Q: What does RPBE on rescaled r2SCAN geometries give for a free-standing (110) nanofilm (thickness 1.21 nm) of cubic rhodium in Fm-3m, no. 225 (slab of 9 atomic layers, ordered O adlayer (9.8 atoms/nm²) on the top surface, 300 K, transport along [001]) (remark: not checked against measurements; functionals differ widely on its moments)?
A: The ballistic electrical conductance per unit transverse length is 18.9 G₀/nm, the area-specific ballistic conductance G_bal/A is 1.19 ×10¹⁵ S/m², the ballistic conductance per area normalized to the bulk value is 0.513, the conductivity ratio σ/σ_bulk assuming equal, constant relaxation times is 0.238 and the ballistic conductance normalized to the clean-film value in the same crystallographic direction is 0.752.

Task: estimate the r2SCAN result for a free-standing (110) nanofilm (thickness 0.61 nm) of cubic nickel monoaluminide in Pm-3m, no. 221 (slab of 3 atomic layers, ordered Cl adlayer (8.6 atoms/nm²) on the top surface, 300 K, transport along [001]) (remark: not checked against measurements; the adsorbed atoms are so close that they probably repel and overlap).
Answer: ballistic electrical conductance per unit transverse length 6.22 G₀/nm, area-specific ballistic conductance G_bal/A 0.794 ×10¹⁵ S/m², ballistic conductance per area normalized to the bulk value 0.804, conductivity ratio σ/σ_bulk assuming equal, constant relaxation times 0.646 and ballistic conductance normalized to the clean-film value in the same crystallographic direction 0.668

Task: estimate the r2SCAN result for a free-standing (111) nanofilm (thickness 0.77 nm) of cubic rhodium aluminide in Pm-3m, no. 221 (9 atomic planes, both outermost planes Al, [1-21] transport at 300 K) (remark: not checked against measurements).
Answer: ballistic electrical conductance per unit transverse length 5.70 G₀/nm, area-specific ballistic conductance G_bal/A 0.571 ×10¹⁵ S/m², ballistic conductance per area normalized to the bulk value 1.34 and conductivity ratio σ/σ_bulk assuming equal, constant relaxation times 1.28

Q: What does PBEsol on rescaled r2SCAN geometries give for a free-standing (111) nanofilm (thickness 0.62 nm) of cubic nickel disilicide in Fm-3m, no. 225 (atomic layers: 6, termination: Si on Ni (both surfaces), as-cut outer layer spacing: 0.78 Å, adsorbate: H (ordered, top surface), coverage: 8 atoms/nm², temperature: 300 K, current direction: [10-1]) (remark: not checked against measurements)?
A: The ballistic electrical conductance per unit transverse length is 4.93 G₀/nm, the area-specific ballistic conductance G_bal/A is 0.614 ×10¹⁵ S/m², the ballistic conductance per area normalized to the bulk value is 1.05, the conductivity ratio σ/σ_bulk assuming equal, constant relaxation times is 0.793 and the relative contribution of the majority spin channel to the total ballistic conductance is 40 %.

Q: What does PBEsol on rescaled r2SCAN geometries give for a free-standing (111) nanofilm (thickness 1.42 nm) of cubic silver in Fm-3m, no. 225 (6 atomic layers thick, [10-1] transport direction, T = 300 K) (remark: not checked against measurements)?
A: The ballistic electrical conductance per unit transverse length is 16.7 G₀/nm, the area-specific ballistic conductance G_bal/A is 0.923 ×10¹⁵ S/m², the ballistic conductance per area normalized to the bulk value is 0.998 and the conductivity ratio σ/σ_bulk assuming equal, constant relaxation times is 0.949.

Q: What does r2SCAN give for a free-standing (100) nanofilm (thickness 0.64 nm) of cubic titanium nitride in Fm-3m, no. 225 (slab of 3 atomic layers, ordered N adlayer (5.6 atoms/nm²) on the top surface, 300 K, transport along [001]) (remark: not checked against measurements; the adsorbed layer is unstable against desorbing as molecules)?
A: The ballistic electrical conductance per unit transverse length is 6.93 G₀/nm, the area-specific ballistic conductance G_bal/A is 0.846 ×10¹⁵ S/m², the ballistic conductance per area normalized to the bulk value is 0.751, the conductivity ratio σ/σ_bulk assuming equal, constant relaxation times is 0.580 and the ballistic conductance normalized to the clean-film value in the same crystallographic direction is 0.790.

Task: estimate the PBEsol on rescaled r2SCAN geometries result for a free-standing (110) nanofilm (thickness 1.13 nm) of tetragonal molybdenum disilicide in I4/mmm, no. 139 (slab of 5 atomic layers, ordered H adlayer (5.6 atoms/nm²) on the top surface, 300 K, transport along [1-1-1]) (remark: not checked against measurements).
Answer: ballistic conductance per unit width at E − EF = -0.2 eV 6.99 G₀/nm, ballistic conductance per unit width at E − EF = -0.1 eV 5.43 G₀/nm, ballistic conductance per unit width at E − EF = +0.1 eV 5.27 G₀/nm and ballistic conductance per unit width at E − EF = +0.2 eV 5.48 G₀/nm

Q: What does r2SCAN give for a free-standing (112) nanofilm (thickness 1.8 nm) of tetragonal tantalum arsenide in I41md, no. 109 (thickness: 16 atomic layers, surfaces: nonequivalent, top termination: Ta, temperature: 300 K, current direction: [11-1]) (remark: not checked against measurements; magnetic here, unlike the bulk, perhaps spuriously; functionals differ widely on its moments; very sensitive to the Fermi level)?
A: The ballistic electrical conductance per unit transverse length is 1.36 G₀/nm, the area-specific ballistic conductance G_bal/A is 0.0587 ×10¹⁵ S/m², the ballistic conductance per area normalized to the bulk value is 2.39, the conductivity ratio σ/σ_bulk assuming equal, constant relaxation times is 0.908 and the relative contribution of the majority spin channel to the total ballistic conductance is 50 %.

Q: What does RPBE on rescaled r2SCAN geometries give for a free-standing (110) nanofilm (thickness 0.57 nm) of tetragonal copper dialuminide in I4/mcm, no. 140 (5-layer slab, Al-terminated on both sides, outermost Al–Al interlayer spacing 1.35 Å before relaxation, ordered Cl adlayer on the top surface at 4.9 atoms/nm², transport along [001] at 300 K) (remark: not checked against measurements)?
A: The ballistic electrical conductance per unit transverse length is 4.73 G₀/nm, the area-specific ballistic conductance G_bal/A is 0.635 ×10¹⁵ S/m², the ballistic conductance per area normalized to the bulk value is 0.563, the conductivity ratio σ/σ_bulk assuming equal, constant relaxation times is 0.260 and the ballistic conductance normalized to the clean-film value in the same crystallographic direction is 0.712.

Task: estimate the PBEsol + non-self-consistent spin-orbit coupling on rescaled r2SCAN geometries result for a free-standing (111) nanofilm (thickness 0.89 nm) of cubic iridium in Fm-3m, no. 225 (4 atomic layers thick, [1-21] transport direction, T = 300 K) (remark: not checked against measurements).
Answer: ballistic conductance per unit width at E − EF = -0.2 eV 18.9 G₀/nm, ballistic conductance per unit width at E − EF = -0.1 eV 18.0 G₀/nm, ballistic conductance per unit width at E − EF = +0.1 eV 17.1 G₀/nm and ballistic conductance per unit width at E − EF = +0.2 eV 17.6 G₀/nm

Task: estimate the PBEsol on rescaled r2SCAN geometries result for a free-standing 2.98 nm thick (100) film of Ta in Im-3m (18 atomic layers, 300 K, current along [011]) (remark: not checked against measurements).
Answer: ballistic electrical conductance per unit transverse length 49.7 G₀/nm, area-specific ballistic conductance G_bal/A 1.30 ×10¹⁵ S/m², ballistic conductance per area normalized to the bulk value 0.728 and conductivity ratio σ/σ_bulk assuming equal, constant relaxation times 0.646

Task: estimate the PBEsol result for a free-standing (111) nanofilm (thickness 4.07 nm) of cubic platinum in Fm-3m, no. 225 (18 atomic layers thick, [1-21] transport direction, T = 300 K) (remark: not checked against measurements).
Answer: ballistic conductance per unit width at E − EF = -0.2 eV 96.6 G₀/nm, ballistic conductance per unit width at E − EF = -0.1 eV 98.7 G₀/nm, ballistic conductance per unit width at E − EF = +0.1 eV 79.5 G₀/nm and ballistic conductance per unit width at E − EF = +0.2 eV 66.7 G₀/nm

Task: estimate the r2SCAN result for a free-standing 2.34 nm thick (010) film of NiSi in Pnma (14 atomic layers, 300 K, current along [001]) (remark: not checked against measurements).
Answer: ballistic conductance per unit width at E − EF = -0.2 eV 11.7 G₀/nm, ballistic conductance per unit width at E − EF = -0.1 eV 12.3 G₀/nm, ballistic conductance per unit width at E − EF = +0.1 eV 12.6 G₀/nm and ballistic conductance per unit width at E − EF = +0.2 eV 13.5 G₀/nm

Q: What does r2SCAN give for a free-standing 0.66 nm thick (100) film of CoSi in P213 (12 atomic layers, both faces Co/Si-terminated and cut 0.87 Å above the next Co/Si layer, with 5.2 H atoms/nm² adsorbed in an ordered layer on the top face, 300 K, current along the more conductive in-plane <100> axis) (remark: not checked against measurements; magnetic here, unlike the bulk, perhaps spuriously)?
A: The ballistic electrical conductance per unit transverse length is 2.35 G₀/nm, the area-specific ballistic conductance G_bal/A is 0.277 ×10¹⁵ S/m², the ballistic conductance per area normalized to the bulk value is 4.22, the conductivity ratio σ/σ_bulk assuming equal, constant relaxation times is 7.09 and the relative contribution of the majority spin channel to the total ballistic conductance is 66 %.

Task: estimate the r2SCAN result for a free-standing 3.08 nm thick (10-10) film of MoP in P-6m2 (22 atomic layers, unlike faces with the top one P-terminated, 300 K, current along [0001]) (remark: not checked against measurements).
Answer: ballistic conductance per unit width at E − EF = -0.2 eV 25.2 G₀/nm, ballistic conductance per unit width at E − EF = -0.1 eV 23.5 G₀/nm, ballistic conductance per unit width at E − EF = +0.1 eV 22.4 G₀/nm and ballistic conductance per unit width at E − EF = +0.2 eV 21.6 G₀/nm

Task: estimate the r2SCAN result for a free-standing 0.8 nm thick (100) film of Al in Fm-3m (4 atomic layers, 300 K, current along [011]) (remark: not checked against measurements).
Answer: ballistic conductance per unit width at E − EF = -0.2 eV 15.6 G₀/nm, ballistic conductance per unit width at E − EF = -0.1 eV 15.6 G₀/nm, ballistic conductance per unit width at E − EF = +0.1 eV 14.9 G₀/nm and ballistic conductance per unit width at E − EF = +0.2 eV 14.5 G₀/nm

Q: What does RPBE on rescaled r2SCAN geometries give for a free-standing (111) nanofilm (thickness 0.21 nm) of cubic copper in Fm-3m, no. 225 (1-atomic-layer slab, [1-21] transport direction, 300 K) (remark: not checked against measurements)?
A: The ballistic electrical conductance per unit transverse length is 3.18 G₀/nm, the area-specific ballistic conductance G_bal/A is 1.16 ×10¹⁵ S/m², the ballistic conductance per area normalized to the bulk value is 1.08 and the conductivity ratio σ/σ_bulk assuming equal, constant relaxation times is 1.28.

Task: estimate the PBEsol + non-self-consistent spin-orbit coupling on rescaled r2SCAN geometries result for a free-standing (110) nanofilm (thickness 0.47 nm) of cubic niobium in Im-3m, no. 229 (2 atomic layers thick, [1-1-1] transport direction, T = 300 K) (remark: not checked against measurements).
Answer: ballistic electrical conductance per unit transverse length 10.3 G₀/nm, area-specific ballistic conductance G_bal/A 1.71 ×10¹⁵ S/m², ballistic conductance per area normalized to the bulk value 0.892 and conductivity ratio σ/σ_bulk assuming equal, constant relaxation times 0.771

Q: What does PBEsol + non-self-consistent spin-orbit coupling on rescaled r2SCAN geometries give for a free-standing (100) nanofilm (thickness 1.21 nm) of tetragonal niobium arsenide in I41md, no. 109 (7 atomic layers thick, [001] transport direction, T = 300 K) (remark: not checked against measurements; functionals differ widely on its moments)?
A: The ballistic conductance per unit width at E − EF = -0.2 eV is 2.28 G₀/nm, the ballistic conductance per unit width at E − EF = -0.1 eV is 2.50 G₀/nm, the ballistic conductance per unit width at E − EF = +0.1 eV is 1.50 G₀/nm and the ballistic conductance per unit width at E − EF = +0.2 eV is 2.13 G₀/nm.

Task: estimate the PBEsol on rescaled r2SCAN geometries result for a free-standing 1.34 nm thick (110) film of Mo in Im-3m (6 atomic layers, 300 K, current along [1-1-1]) (remark: not checked against measurements).
Answer: ballistic conductance per unit width at E − EF = -0.2 eV 23.3 G₀/nm, ballistic conductance per unit width at E − EF = -0.1 eV 23.8 G₀/nm, ballistic conductance per unit width at E − EF = +0.1 eV 26.2 G₀/nm and ballistic conductance per unit width at E − EF = +0.2 eV 28.1 G₀/nm

Task: estimate the PBEsol on rescaled r2SCAN geometries result for a free-standing (11-20) nanofilm (thickness 0.41 nm) of hexagonal ruthenium in P63/mmc, no. 194 (3 atomic layers thick, [0001] transport direction, T = 300 K) (remark: not checked against measurements; functionals differ widely on its moments).
Answer: ballistic conductance per unit width at E − EF = -0.2 eV 6.35 G₀/nm, ballistic conductance per unit width at E − EF = -0.1 eV 6.71 G₀/nm, ballistic conductance per unit width at E − EF = +0.1 eV 7.36 G₀/nm and ballistic conductance per unit width at E − EF = +0.2 eV 8.95 G₀/nm

Task: estimate the RPBE on rescaled r2SCAN geometries result for a free-standing (110) nanofilm (thickness 3.06 nm) of cubic gold in Fm-3m, no. 225 (21 atomic layers thick, [001] transport direction, T = 300 K) (remark: not checked against measurements).
Answer: ballistic electrical conductance per unit transverse length 28.7 G₀/nm, area-specific ballistic conductance G_bal/A 0.714 ×10¹⁵ S/m², ballistic conductance per area normalized to the bulk value 0.851 and conductivity ratio σ/σ_bulk assuming equal, constant relaxation times 0.736

Task: estimate the RPBE on rescaled r2SCAN geometries result for a free-standing (111) nanofilm (thickness 1.82 nm) of cubic IrAl in Pm-3m, no. 221 (21 atomic planes, both outermost planes Al, [1-21] transport at 300 K) (remark: not checked against measurements).
Answer: ballistic conductance per unit width at E − EF = -0.2 eV 11.6 G₀/nm, ballistic conductance per unit width at E − EF = -0.1 eV 9.84 G₀/nm, ballistic conductance per unit width at E − EF = +0.1 eV 7.58 G₀/nm and ballistic conductance per unit width at E − EF = +0.2 eV 6.72 G₀/nm

Q: What does RPBE on rescaled r2SCAN geometries give for a free-standing (110) nanofilm (thickness 0.46 nm) of orthorhombic titanium disilicide in Cmcm, no. 63 (atomic layers: 8, termination: Si on both faces, as-cut spacing to next Si layer: 0.40 Å, temperature: 300 K, transport direction: [1-10]) (remark: not checked against measurements)?
A: The ballistic conductance per unit width at E − EF = -0.2 eV is 1.92 G₀/nm, the ballistic conductance per unit width at E − EF = -0.1 eV is 2.97 G₀/nm, the ballistic conductance per unit width at E − EF = +0.1 eV is 3.94 G₀/nm and the ballistic conductance per unit width at E − EF = +0.2 eV is 3.01 G₀/nm.